compound, system, functional, Bader partial charge on the reacting Ti atom in the transition-state structure [e], Bader partial charge on the reacting C atom in the transition-state structure [e], Bader partial charge on the reacting H atom in the transition-state structure [e]
clean (100)-oriented TiN surface, "reaction Ru(EtCp)2 → C14H17Ru* + H* (by C-H scission, on the surface's metal atoms; Ru(EtCp)2 = bis(ethylcyclopentadienyl)ruthenium) at a full inhibitor layer of methanethiol (bound by MeSH → CH3S* + ½ H2; 6.2 per nm²), less one molecule per cell,, in-plane cell area 1.78 nm²", r2SCAN+rVV10, 1.88, -0.32, -0.23